Computed values

one vanadium atom on free-standing monolayer 1H-WSe2 with a vacancy of one tungsten and three of its selenium neighbours (cut from the upper face), where it lands from above
functional: r2SCAN+rVV10
Bader effective charge of V, positive for electron loss: 1.11 e
Hirshfeld magnetic moment of V: 0.93 Bohr magnetons
total magnetic moment: 1 Bohr magnetons
r_min(V–Se): 2.39 Å
r_min(V–W): 2.92 Å

orthorhombic Si1 Ti1 [Pnma], vacancy-assisted vanadium migration, on Ti's site, paired with a vacancy of Ti, axes b < c < a
functional: DFT-r2SCAN
net Bader charge of the V atom in the transition state: 0.74 e
m_V at the TS: 1.56 Bohr magnetons
transition-state relaxation volume: 4.7 Å^3
shortest V-Si interatomic distance at the saddle point: 2.32 Å
shortest V-Ti interatomic distance at the saddle point: 2.61 Å